Simulation summary

At the rev-vdW-DF2 level, the band of the antisymmetric stretch of H bonded to B and Mo (mixed with the symmetric stretch of H bonded to B and Mo; one mode per cell) at the reacting site after the step BH3 → BH2* + H* on bare (110)-oriented Mo (supercell cross-section 1.1 nm²) (remark: not checked against measurements; the product may have lower forms) shows a per-cell infrared absorption intensity for light polarized normal to the surface of 3.4 km/mol.
At the LAK on r2SCAN geometries level, an O atom (bonded to 1 In, 1 Ga and 1 Zn; 3.98 Å from the defect) at interstitial H (charge -1; as H on metal; nearest metals Zn at 1.6 Å, Ga at 1.9 Å, Ga at 2.7 Å, Zn at 2.7 Å and Zn at 3.6 Å) in amorphous In-Ga-Zn-O (In:Ga:Zn = 1:3:2) (remark: such values missed their lab check; a learned potential made the glass; usually not the lowest form at this charge) shows a C_Q(¹⁷O) of 4.57 MHz.